Computed values

| crystal | symmetry | functional | formation enthalpy [eV atom⁻¹] |
|---|---|---|---|
| monoclinic As$_{3}$BiCu$_{4}$S$_{4}$ | Pm, monoclinic | SevenNet-l3i5 (machine-learned potential) | -0.2 |